indium monobismuthide in P63/mmc / MACE-MPA-0 (machine-learned potential) (remark: doubtful: it relaxed to a cell whose proportions differ from the given one's by over 8%) / polycrystalline shear modulus in the Voigt-Reuss-Hill approximation: 5.44 GPa / Young's modulus (Voigt–Reuss–Hill average): 15.59 GPa / ΔE (vs. P4/nmm phase): 75.35 meV per atom / Poisson's ratio (Voigt–Reuss–Hill average): 0.433
Cd3SeTe2 in P3m1 / PBEsol+D3 / polycrystalline shear modulus in the Voigt-Reuss-Hill approximation: 12.16 GPa / Young's modulus (Voigt–Reuss–Hill average): 33.69 GPa / elastic stiffness coefficient c11: 70.06 GPa / elastic stiffness coefficient c12: 40.97 GPa / elastic stiffness coefficient c13: 37.08 GPa
copper antimony ditelluride in Pnma / PET-OMAD-S+D3(BJ) (machine-learned potential) / polycrystalline shear modulus in the Voigt-Reuss-Hill approximation: 14.56 GPa / Young's modulus (Voigt–Reuss–Hill average): 39.51 GPa / Poisson's ratio (Voigt–Reuss–Hill average): 0.357
R8 Si in R-3 / PBE / polycrystalline shear modulus in the Voigt-Reuss-Hill approximation: 63.84 GPa / Young's modulus (Voigt–Reuss–Hill average): 151.3 GPa / ΔE (vs. Cmcm phase): 69.38 meV per atom / Poisson's ratio (Voigt–Reuss–Hill average): 0.185 / Vickers hardness (empirical model): 9.639 GPa / longitudinal wave speed c_L in a polycrystal: 8.033 km/s [experiment: Si (Fd-3m): shear modulus 63.7 GPa (300 K, sqrt(C44(C11-C12)/2) from single-crystal constants), longitudinal speed of sound 8430 m/s, or 8.43 km/s; Si (diamond cubic, Fd-3m): Young's modulus 179 GPa (298 K), Poisson's ratio 0.28 (300 K, (100) orientation); Si (diamond, Fd-3m): Knoop hardness 1150 kgf/mm² (300 K)]
W3Ge2Si4 in Cm / PET-OMat-S (machine-learned potential) / polycrystalline shear modulus in the Voigt-Reuss-Hill approximation: 144.6 GPa / Young's modulus (Voigt–Reuss–Hill average): 348.8 GPa / Poisson's ratio (Voigt–Reuss–Hill average): 0.206 / longitudinal wave speed c_L in a polycrystal: 6.104 km/s / aggregate shear-wave velocity V_S: 3.712 km/s / Debye temperature from elastic constants: 503.8 K
RbCSeF3 in P21/c / r2SCAN / polycrystalline shear modulus in the Voigt-Reuss-Hill approximation: 3.73 GPa / Young's modulus (Voigt–Reuss–Hill average): 10.06 GPa / Poisson's ratio (Voigt–Reuss–Hill average): 0.349 / longitudinal wave speed c_L in a polycrystal: 2.320 km/s / aggregate shear-wave velocity V_S: 1.119 km/s
Ga2In4P3Sb3 in Cm / MACE-MPA-0+D3(BJ) (machine-learned potential) / polycrystalline shear modulus in the Voigt-Reuss-Hill approximation: 23.33 GPa / Young's modulus (Voigt–Reuss–Hill average): 61.62 GPa / Poisson's ratio (Voigt–Reuss–Hill average): 0.321 / Vickers hardness (empirical model): 3.523 GPa / longitudinal wave speed c_L in a polycrystal: 4.096 km/s / aggregate shear-wave velocity V_S: 2.105 km/s
CaFCl in P4/nmm / SevenNet-l3i5 (machine-learned potential) / polycrystalline shear modulus in the Voigt-Reuss-Hill approximation: 21.81 GPa / Young's modulus (Voigt–Reuss–Hill average): 56.25 GPa / elastic stiffness coefficient c11: 95.80 GPa / elastic stiffness coefficient c12: 32.49 GPa / elastic stiffness coefficient c13: 37.46 GPa / elastic stiffness coefficient c33: 39.69 GPa
cubic caesium tin bromide / r2SCAN / polycrystalline shear modulus in the Voigt-Reuss-Hill approximation: 9.90 GPa / Young's modulus (Voigt–Reuss–Hill average): 25.85 GPa / elastic stiffness coefficient c11: 50.57 GPa / elastic stiffness coefficient c12: 7.87 GPa / elastic stiffness coefficient c44: 5.58 GPa
MgBe2As2 in P-3m1, on the lattice of MgBe2P2 / PBEsol+D3 (remark: doubtful) / polycrystalline shear modulus in the Voigt-Reuss-Hill approximation: 56.16 GPa / Young's modulus (Voigt–Reuss–Hill average): 147.2 GPa / elastic stiffness coefficient c11: 228.4 GPa / elastic stiffness coefficient c12: 75.45 GPa / elastic stiffness coefficient c13: 72.66 GPa / elastic stiffness coefficient c33: 268.3 GPa
LaH2F in P6/mmm / PBEsol / polycrystalline shear modulus in the Voigt-Reuss-Hill approximation: 22.52 GPa / Young's modulus (Voigt–Reuss–Hill average): 59.98 GPa / elastic stiffness coefficient c11: 107.6 GPa / elastic stiffness coefficient c12: 31.79 GPa / elastic stiffness coefficient c13: 9.08 GPa
NbBSi2 in R3m / PET-OMat-S (machine-learned potential) (remark: doubtful: it relaxed to a cell whose proportions differ from the given one's by over 8%) / polycrystalline shear modulus in the Voigt-Reuss-Hill approximation: 51.13 GPa / Young's modulus (Voigt–Reuss–Hill average): 136.8 GPa / elastic stiffness coefficient c11: 204.2 GPa / elastic stiffness coefficient c12: 96.72 GPa / elastic stiffness coefficient c13: 116.5 GPa / elastic stiffness coefficient c33: 192.0 GPa